crystal, space group, functional, remark, result, lab value
MgMnGe, P4/nmm, "the RPA on a reaction (on r2SCAN's orbitals, with some energies from r2SCAN)", with the correction of another form of a product, energy given off on taking up N2 by the RPA 2.88 eV per molecule, -
Hg3In2Se6, R3, r2SCAN+rVV10, -, volume 28.8 Å³/atom, -
La4MgMo2O12, R-3, HSE, -, net magnetic moment 0.00 μB/atom, -
alpha-arsenic telluride, C2/m, HSE, -, calculated least direct gap 0.88 eV, "band gap = 1.0 eV (monoclinic, 0 K)"
VFeCo4Ga2, R-3m, "r2SCAN+DMFT at 600 K with a fixed double counting, paramagnetic", -, paramagnet's gap by DMFT 0.0 eV; largest instantaneous local moment along one axis by DMFT 2.79 μB; paramagnet's largest lasting local moment along one axis by DMFT 2.59 μB, -
Sn2Te3, R-3m, r2SCAN+rVV10, -, shear modulus 8 GPa; Young's modulus 23 GPa, -
Co2P5O16, P2/c, r2SCAN+U, -, volume 12.6 Å³/atom, -
rock salt strontium sulfide, Fm-3m, the RPA on a second structure type (on r2SCAN's orbitals), -, relative energy of the zinc-blende form by the RPA 368 meV per atom; absolute RPA energy difference from the zinc-blende form 368 meV per atom, -